Calculated properties

1. Re8CrFeSi6 (space group I-42m): TASK computed VBM–CBM gap 0.00 eV
2. Mg3ZnAl3Ge2 (space group P31m), neutral vacancy on the Al sublattice, supercell size: 27 atoms: HSE06 N(E) within ~0.4 eV of E_F 0.229 states/eV per atom
3. CsGaH4 (space group Pnma), neutral vacancy on the Ga sublattice, supercell size: 48 atoms: HSE06 computed maximum gap around the Fermi energy 5.024 eV, computed E_gap (HOMO-LUMO) 0.618 eV, total spin magnetic moment of the cell 1 μB, largest single-site spin moment (m_max) 0.012 μB
4. Na2H4NiSe2O10 (space group P-1), N dopant on an O site (site 4 of 5), on 1 of 20 sublattice sites: r²SCAN ΔE_sub 4.70 eV